Simulation summary

Compound	Symmetry	Case	Theory	Remark	Result	experiment
Au3Sn2Sb2	C2/m	substitutional Li on the Au site (7-fold site), 1-in-12 replacement	DFT-PBEsol	-	substitution energy E_sub -0.16 eV	-
Ni3GeSe4	I-42m	neutral vacancy on the Ni sublattice (site 2 of 2), 32-site supercell	DFT-r2SCAN	-	average outward relaxation of the first-neighbor shell around the defect -0.047 Å; maximum host-atom displacement 0.055 Å	-
LiNb3O8	Cmcm	substitutional Pb on the Li site, 1-in-4 replacement	DFT-PBEsol	doubtful	b lattice parameter 20.52 Å	-
Nb4GaC2P	P-6m2	neutral vacancy on the P sublattice, 32-site supercell	DFT-r2SCAN	-	average outward relaxation of the first-neighbor shell around the defect 0.020 Å; maximum host-atom displacement 0.050 Å	-
TaWCo4	P-3m1	-	EAM (force field)	-	VRH shear modulus G 69.07 GPa; modulus of elasticity (Hill average) 186.5 GPa; single-crystal elastic constant C11 313.8 GPa; single-crystal elastic constant C12 158.5 GPa; single-crystal elastic constant C13 150.0 GPa; single-crystal elastic constant C33 318.4 GPa	-
Sr3AgIn	Cmcm	-	DFT-PBEsol	-	formation energy from the elements -0.27 eV per atom	-
V2Mo2Ge3Si5	Amm2	-	DFT-r2SCAN	-	electronic density of states near the Fermi level (within about 0.4 eV) 0.342 states/eV per atom	-
BaCaGe	Pnma	(100) surface, t_film = 12.7 Å	DFT-PBEsol	-	surface energy σ 0.88 J/m^2	-
Ti2Ta3NbMn6	I4mm	-	DFT-PBEsol	doubtful	maximum local spin moment 0.160 μB	-
CuF3	C2/m	sheet, 2 layers	HSE06+D3	-	electron affinity χ 8.17 eV	-
rocksalt HfC	-	substitutional Na on the Hf site, 1-in-16 replacement	PET-OMat-S (machine-learned potential)	-	substitution energy E_sub 6.90 eV	-
BaVSn2F8	P-1	(010) surface, 16.5 Å film	DFT-r2SCAN	-	average distance from each atom to its closest neighbor 2.127 Å; distance between the top and bottom atomic planes of the slab 15.17 Å; shortest interatomic contact 2.015 Å	-
Cu3AsS4	P-43m	Se substituting for S, 1 in 16	DFT-PBEsol	-	electronic density of states near the Fermi level (within about 0.4 eV) 0.389 states/eV per atom	-
In2Te3	I41md	Hg substituting for In, 1 in 12	DFT-r2SCAN	-	calculated max. energy gap near E_F 1.336 eV; calculated electronic gap between occupied and empty levels 0.000 eV	undoped In2Te3 (α, F-43m): band gap 1.2 eV (0 K)
Ta10Ge7	P-31m	-	DFT-r2SCAN	-	formation energy from the elements -0.34 eV per atom	-
Sc6ZrSe8	I4/mmm	-	DFT (LDA)	-	electronic density of states near the Fermi level (within about 0.4 eV) 0.590 states/eV per atom	-
ScCuOS	P4/nmm	(100) surface, 7.2 Å film	HISS	doubtful: the cells may differ in a second way, such as a distortion that only some of them made, so their differences needn't come from the stated change	electron affinity χ 1.97 eV	-
α-NiMoO4	-	substitutional W on the Mo site (site 1 of 2), dopant: W, 25%	DFT-HSE06	-	calculated max. energy gap near E_F 4.252 eV; calculated electronic gap between occupied and empty levels 4.252 eV; total magnetic moment per cell 8 μB; maximum local spin moment 1.747 μB	undoped NiMoO4 (C2/m): band gap 2.2 eV
CoPtCuAl5	-	thin (110)-oriented layer, ≈8-Å-thick layer	DFT-PBEsol	-	net magnetic moment μ 0.00 μB per atom	-
Hf2MnIr	P4/mmm	(110) surface, t_film = 9.0 Å	DFT-PBEsol	-	electron work function 4.29 eV	-
K2NaCrF6	Fm-3m	(110) surface, t_film = 11.7 Å	N12	-	calculated VBM–CBM gap 1.97 eV	-
BeZn3Se4	P-43m	substitutional S on the Se site, 1-in-16 replacement	MS-PBEl	-	calculated max. energy gap near E_F 2.336 eV; calculated electronic gap between occupied and empty levels 2.336 eV	-
Al2MoO6	P42/mnm	(100) surface, 9.0 Å film	DFT-PBEsol	-	surface energy σ 1.18 J/m^2	-
Ta6OsRu	P4/mmm	-	optB86b-vdW	-	atomic volume 16.8 Å³/atom	-